Task: estimate the HSE06 (relaxed in HSE06) result for hydrogen interstitial defect in a-In-Si-O, In/Si = 5/1 (electron chemical potential at the CBM, 16 sampled sites that can bind excess electrons) (remark: a learned potential made the glass; not checked against measurements).
Answer: fraction of sites with stable charge state +1 100 %

Task: estimate the r2SCAN on HSE06 geometries result for Li replacing Al in α-Al2O3 (charge -1, spin 1/2, about C1 symmetry, nucleus: O with 3 Al at 1.80 to 1.86 Å and 1 Li at 2.23 Å, 2.69 Å from the atom with the most spin).
Answer: electric quadrupole interaction constant eQV_zz/h of O-17 3.58 MHz and Voronoi spin population of the atom 0.032 electrons

Q: What does rev-vdW-DF2 give for the reaction Ir(CH2CHCH2)(CO)3* → Ir(CH2CHCH2)(CO)2* + CO* on Ir(211) precovered with 7.7 CO per nm² (1.82 nm² cell) (remark: this method missed its lab check on clean surfaces' barriers; an adsorbed state may be short-lived; it may split as it lands)?
A: The activation energy from the adsorbed reactant is 0.07 eV.

Task: estimate the optB88-vdW on rev-vdW-DF2 geometries result for an ordered monolayer of the carboxylic acid C8H8O2 (R-COOH → RCOO* + ½ H2, R = benzyl) on (110) face of bare tungsten (1-molecule cell, 3.54 molecules/nm²) (remark: not checked against measurements; noisy by about 0.05 eV).
Answer: work function of the surface without the monolayer 5.06 eV

Task: estimate the HSE06 result for Y replacing Ge in ordered GeSe0.25S0.75 [P-1, no. 2] (chemically ordered alloy, 2i site, 3 S neighbors, mean bond length 2.44 Å) (remark: a further charge may be stable; this method missed its lab check).
Answer: q_max (stable charge states) 1 e and minimum stable charge state 0.00 e

Task: estimate the DD-RSH-CAM result for an interstitial Pt atom in ordered Mg0.75Cd0.25Te [P-43m, no. 215] (ordered alloy) (remark: a lower state may be missing; spin-orbit coupling matters here, and is left out; less sure for a partly filled d or f shell; a charge may not be stable; this method missed its lab check).
Answer: transition level ε(+/2+) measured from the VBM 0.20 eV, transition level ε(+/2+) measured down from the CBM 3.15 eV, transition level ε(-/0) measured from the VBM 3.24 eV, transition level ε(-/0) measured down from the CBM 0.11 eV, transition level ε(2-/-) measured from the VBM 3.34 eV and transition level ε(2-/-) measured down from the CBM 0.02 eV

Q: What does r2SCAN+rVV10 give for the reaction As-Se + HF → As-F + H-Se of one molecule with one As-Se bond in glassy As2Se3 (transition state of the reaction at one 2.49 Å bond chosen for a low-energy saddle point, where the As under attack has 3 Se neighbours and the leaving Se has 2 As, its other bond lying at 90° to this one) (remark: a learned potential made the glass)?
A: The imag. freq. (rest of host fixed) is 232 1/cm, the distance between the attacked As and the leaving Se is 4.11 angstrom, the As(attacked)–F(molecule) distance is 2.08 angstrom, the r(F_mol···H_transferred) is 1.35 angstrom and the d(Se_leaving–H_transferred) is 1.59 angstrom.

Task: estimate the r2SCAN result for Sc on Si's site in Si2N2O [Cmc21] (charge -1, atom: O with 1 Si at 1.59 Å and 1 Sc at 1.91 Å, 1.9 Å from the defect).
Answer: ground-state partial charge on oxygen from Bader analysis -1.50 e and O Bader charge variation ΔQ with respect to the perfect lattice 0.14 e

Task: estimate the r2SCAN ΔSCF on HSE06 geometries result for a Zr atom (bonded to 6 O at 2.04 to 2.43 Å and 1 Zr at 3.28 Å; 2.0 Å from the defect's centre; 4.2 Å into the orthorhombic Hf0.5Zr0.5O2 from the interface) at an O vacancy (charge -2; 5.9 Å into the orthorhombic Hf0.5Zr0.5O2 from the interface) in a stack of orthorhombic Hf0.5Zr0.5O2(100) on amorphous SiO2 (remark: atoms' shifts narrowly missed their lab check; one small model of the interface; the alloy is an ordered stand-in).
Answer: Zr 3d core-level shift relative to the same atom in the defect-free structure -2.33 eV

Q: What does r2SCAN give for the recoil ejection of SO from the surface of one-layer MoS2 bearing 8.6 added O atoms per nm² (whole SO group kicked along the outward surface normal, 2 S–O bonds to the surface, group's S atom 3.25 Å below the topmost atom, 1.40 nm² cell, 0 K)?
A: The mean length of its S–O bonds with the surface prior to the kick is 1.68 angstrom, the r(S–O) within the group, before the kick is 1.44 angstrom, the summed Bader atomic charges of the moiety before the momentum kick is 1.11 e, the Bader charge on the kicked S atom before the kick is 2.39 e and the average net atomic charge (Bader) per O atom bonded to it before the recoil is applied is -1.10 e.

Task: estimate the HSE06 on r2SCAN geometries result for an O atom (bonded to 4 In; 3.57 Å from the defect) at an O vacancy holding one H (charge +1; as H on metal; the missing O was bonded to 4 In; nearest metals In at 2.2 Å, In at 2.3 Å, In at 2.3 Å, In at 2.4 Å and In at 3.6 Å) in amorphous In-Ga oxide (In:Ga = 3:1) (remark: such values missed their lab check; a learned potential made the glass).
Answer: ¹⁷O NMR quadrupolar coupling parameter C_Q 2.44 MHz

Q: What does HISS give for Rh replacing Mg in Mg1 O1 [Fm-3m, no. 225] (total magnetic moment 0 μB for q = +1 and 1 μB for q = 0) (remark: this method missed its lab check)?
A: The transition level ε(0/+) measured from the VBM is 4.20 eV and the transition level ε(0/+) measured down from the CBM is 3.61 eV.

Task: estimate the r2SCAN + T-matrix and Boltzmann transport result for Br replacing O in wurtzite ZnO [P63mc, no. 186] (+1 charge state, 1 × 10²⁰ defects per cm³, excluding scattering by free carriers, isotropic average) (remark: this method missed its lab check on dopants that give free carriers; the defect's scattering is probably a little low).
Answer: lattice contribution to the thermal conductivity at 200 K 44.0 W/mK, lattice contribution to the thermal conductivity at 400 K 22.9 W/mK and lattice contribution to the thermal conductivity at 600 K 15.3 W/mK

Task: estimate the r2SCAN result for Si on Ga's site in zinc-blende GaP [F-43m] (charge +1, Td symmetry, atom: the defect's Si, with 4 P as neighbours).
Answer: maximum eigenvalue of the atom's 3×3 on-site Hessian block (all other atoms frozen) 14.1 eV/Å², middle eigenvalue of the on-site force-constant matrix with all other atoms held fixed 14.1 eV/Å² and smallest eigenvalue of the on-site force-constant matrix with all other atoms held fixed 14.1 eV/Å²

Q: What does ωB97M-V/C-PCM//B3LYP-D4 give for the hydrolysis of the Si–C bond of Si(CH3)(OH)2-CH3 (a low-k organosilicate cluster model) in aqueous solution (3 extra explicit water molecules, water only, dissociative route) (remark: this method missed its lab check)?
A: The activation free energy at 25 °C (largest rise from the reactants or any earlier minimum) is 208.7 kJ mol⁻¹ and the common logarithm of the transition-state theory (TST) rate per bond per second in pure water at 25 °C is -23.8.

Task: estimate the rev-vdW-DF2 on r2SCAN+rVV10 geometries result for the reaction Si-O + H2 → Si-H + H-O of one molecule with one Si-O bond in borosilicate glass with four B to 15 Si (modelled as Si30B8O72) (lowest found in a search over such bonds) (remark: barely checked against measurements; the glass is a bond-switching model; probably about 0.2 eV too low, to judge by coupled cluster on molecules).
Answer: E(TS) − E(free molecule) − E(empty glass) 2.10 eV

Task: estimate the rev-vdW-DF2 result for the elementary step Si3H8* ⟶ SiH3SiH2* + SiH3* on Mo3Si(110) (Si termination) precovered with 3.7 PF3/nm² (simulation cell of 1.35 nm² in the surface plane) (remark: the layer rearranges into a higher form than its reference, and a lower one may exist).
Answer: Si–Si distance at the transition state (breaking bond) 2.77 angstrom, transition-state imaginary-mode wavenumber with immobile slab atoms, sign dropped 227 1/cm, net atomic Bader charges summed over the adsorbate in the transition state -0.31 e and ZPE correction to Ea,fwd -0.06 eV

Q: What does RPBE on r2SCAN geometries give for diffusion of interstitial Fe in N1 V2 [P-31m, no. 162]?
A: The local magnetic moment on Fe in the transition state is 0 μB.

Task: estimate the r2SCAN on PBEsol geometries result for randomly distributed substitutional Cl on Co sites in Co1 Si2 [Fm-3m, no. 225] (9% of Co sites, equivalent to 2.9 per 100 total lattice sites) (remark: many defects may have changed form on relaxing).
Answer: electronic density of states at the Fermi energy, N(EF) 0.21 states/(eV atom)

Q: What does PBEsol ΔSCF on r2SCAN+rVV10 geometries give for an F atom (bonded to N of the surface) of reacted SF6 (split into F3S (on N), F (on N) and 2 × F (on Ga)) on clean (10-10)-oriented GaN surface (adsorbate coverage of 1.01 per nm²) (remark: its lab check passed, but had no case like this; other products may be lower; less sure, as electrons probably drifted into a level that the hole pulls down)?
A: The F 1s binding energy (referenced to the vacuum level of the adsorbate-free surface, calibrated to one measured line) is 690.66 eV.

Task: estimate the rev-vdW-DF2 result for an ordered monolayer of the phosphonic acid C10H6F17O3P (R-PO(OH)2 → RPO3H* + ½ H2, R = 1H,1H,2H,2H-perfluorodecyl) on (111) face of bare rhodium (2-molecule cell, 3.22 molecules/nm²) (remark: not checked against measurements).
Answer: reaction energy per molecule relative to the uncoated surface and gas-phase molecules (negative = favorable) -1.98 eV, reaction energy per unit area relative to the uncoated surface and gas-phase molecules (negative = favorable) -6.4 eV/nm² and work function of the surface without the monolayer 5.46 eV

Q: What does r2SCAN + T-matrix and Boltzmann transport give for Sr replacing Ga in Ga1 In1 O4 Zn1 [R3m, no. 160] (ordered structure, charge state -1, phonon-carrier scattering neglected, directionally averaged) (remark: this method missed its lab check on dopants that give free carriers; the defect's scattering is probably a little low; the real, disordered material conducts heat much less well)?
A: The lattice thermal conductivity (LTC) with 1 × 10^17 defects/cm^3 at room temperature is 24.0 W/mK, the 300 K lattice thermal conductivity at a defect density of 1E18 cm-3 is 23.8 W/mK, the phononic thermal conductivity at room temperature with 1 × 10¹⁹ defects per cubic centimetre is 22.7 W/mK, the κL at room temperature with 1 × 10²⁰ defects/cm³ is 18.2 W/mK and the lattice thermal conductivity at room temperature for a defect concentration of 1 × 10²¹ cm⁻³ is 10.5 W/mK.

Task: estimate the r2SCAN + Kubo-Greenwood on PBEsol geometries result for non-crystalline Ru36Al24N40 (melt-quench model, fixed atomic positions) (remark: this method missed its lab check on glasses; the true value may be far higher, owing to localization; some light atoms bonded to each other; its elements have begun to separate, so it may depend on the cell's size; a learned potential made the glass).
Answer: zero-temperature resistivity 367 uOhm cm

Q: What does r2SCAN give for the carbon interstitial (C_i) in the vicinity of the SiO2–4H-SiC(1-100) interface (in a-SiO2, 1.0 Å from interface 1, nearest neighbours 1 C + 1 O (q = +2) and 1 O (q = -2)) (remark: one site in one model; includes a wider rearrangement of the stack; its rebonding leaves an atom further out short of a bond; the same calculation in HSE06 missed its lab check)?
A: The effective Hubbard correlation energy U of the defect at charge +1 is 1.92 eV, the effective Hubbard correlation energy U of the defect at charge 0 is 1.18 eV and the effective Hubbard correlation energy U of the defect at charge -1 is 0.66 eV.